Computed values

Within harmonic transition-state theory on r2SCAN+rVV10//rev-vdW-DF2, the reaction SiH2CH3* → SiHCH3* + H* on Si/Ti-terminated Ti5Si3(0001) (remark: the same calculation in rev-vdW-DF2 missed its lab check on barriers; run without spin, with rev-vdW-DF2's change with spin added; the program warned about an electronic state) is found to have a log10 of the forward rate constant in s⁻¹ (200 °C) of 4.9, a log10 of the forward rate constant in s⁻¹ (300 °C) of 6.3, a log10 of the forward rate constant in s⁻¹ (400 °C) of 7.2 and a log10 of the backward rate constant in s⁻¹ (300 °C, per site at unit coverages) of 1.4. the elementary step CHOH* + * → HCO* + H* on Ir(100) was studied in harmonic transition-state theory on rev-vdW-DF2 (remark: this method missed its lab check on barriers), where its log10 of the forward rate constant in s⁻¹ (200 °C) equals 9.9, its log10 of the forward rate constant in s⁻¹ (300 °C) equals 10.5, its log10 of the forward rate constant in s⁻¹ (400 °C) equals 11.0 and its log10 of the backward rate constant in s⁻¹ (300 °C, per site at unit coverages) equals 5.1. Al(CH3CH(CH2)CH3)3* → Al(CH3CH(CH2)CH3)2* + CH3CH(CH2)CH3* on the Al-terminated (100) surface of RuAl with 3.7 Cl/nm² preadsorbed (lateral cell area: 1.61 nm²) was studied in harmonic transition-state theory on rev-vdW-DF2 (remark: this method missed its lab check on clean surfaces' barriers; may be too fast, as any rise to the separated fragments isn't counted), where its log10 of the forward rate constant in s⁻¹ (200 °C) equals 5.8, its log10 of the forward rate constant in s⁻¹ (300 °C) equals 7.1, its log10 of the forward rate constant in s⁻¹ (400 °C) equals 8.0 and its log10 of the reaction probability per collision from the gas (300 °C, if the layer doesn't block it) equals 0.0. the RuCl2(CO)3* → RuCl(CO)3* + Cl* step on CsCl-type RuSi(110) with Ru/Si termination and 16.5 Ru atoms nm⁻² of precoverage (lateral cell area: 0.97 nm²) was studied in harmonic transition-state theory on optB88-vdW//rev-vdW-DF2 (remark: the same calculation in rev-vdW-DF2 missed its lab check on clean surfaces' barriers; the program warned about an electronic state; an adsorbed state may be short-lived; it may split as it lands; no saddle, as the path falls straight to the products; may be too fast, as any rise to the separated fragments isn't counted; further bonds break past the saddle), where its log10 of the forward rate constant in s⁻¹ (200 °C) equals 11.7, its log10 of the forward rate constant in s⁻¹ (300 °C) equals 11.7 and its log10 of the forward rate constant in s⁻¹ (400 °C) equals 11.8.